At the HSE06 on r²SCAN geometries level, an In atom (neighbours O at 2.06, 2.08, 2.12, 2.21, 2.34 and 2.44 Å; nearest metal Ga at 3.06 Å; 2.89 Å from the defect) at interstitial H (charge 0; as H on metal; nearest metals Zn at 1.8 Å, In at 2.4 Å, Zn at 2.5 Å, In at 2.9 Å and Ga at 3.2 Å) in amorphous InGaZnO4 of low density (5.53 g/cm³) (remark: a learned potential made the glass; this form is never the stable one in HSE06) shows a net s spin on the atom (in its PAW sphere) of -0.001 electrons, a net p spin on the atom (in its PAW sphere) of -0.001 electrons and a net d spin on the atom (in its PAW sphere) of 0.000 electrons.